Computed values

We ran r²SCAN with HSE06 band edges on In_Cd in MgCd2ZnO4 in Imma, No. 74 (Wyckoff site 4a, (x, y, z) = (0, 0, 0), atomic chemical potentials minimizing the defect formation energy) (remark: further charges may be stable; Its formation energy is below zero at every Fermi level, so either the crystal takes up this defect in bulk, or a competing phase that would limit it isn't listed) and found that its defect formation energy E^f for a mid-gap Fermi level is -1.11 eV.
We ran r²SCAN+rVV10 with HSE06 band edges on H_i in CuCdAlTe3 in Cm, No. 8 (defect formation energy minimized over growth conditions) and found that its defect formation energy E^f for a mid-gap Fermi level is 1.34 eV.
We ran r²SCAN with HSE06 band edges on V_Ta in half-Heusler TaRuSb (defect formation energy minimized over growth conditions) and found that its defect formation energy E^f for a mid-gap Fermi level is 2.28 eV.
We ran r²SCAN+rVV10 with HSE06 band edges on F_Se in chalcopyrite AGSe (defect formation energy minimized over growth conditions) and found that its defect formation energy E^f for a mid-gap Fermi level is 1.49 eV.